Computed values

Within r2SCAN+rVV10 with HSE06 band edges, Al5C3N(0001) deposited on InP(110) is found to have a VBO (Al5C3N relative to InP) of 0.0139 eV and a CBO (Al5C3N relative to InP) of 0.933 eV.
Within r2SCAN+rVV10 with HSE06 band edges, BiOI(001) deposited on SrTiO3(100) is found to have a VBO (BiOI relative to SrTiO3) of -0.435 eV and a CBO (BiOI relative to SrTiO3) of -1.76 eV.
Gd3BiO3(100) deposited on BaHfN2(001) was studied in r2SCAN+rVV10 with HSE06 band edges (remark: 4f levels left out), where its VBO (Gd3BiO3 relative to BaHfN2) equals 2.69 eV and its CBO (Gd3BiO3 relative to BaHfN2) equals 1.17 eV.
Within r2SCAN+rVV10 with HSE06 band edges, Xe(110) deposited on Lu2SiO5(10-1) is found to have a VBO (Xe relative to Lu2SiO5) of 0.0729 eV and a CBO (Xe relative to Lu2SiO5) of 0.526 eV.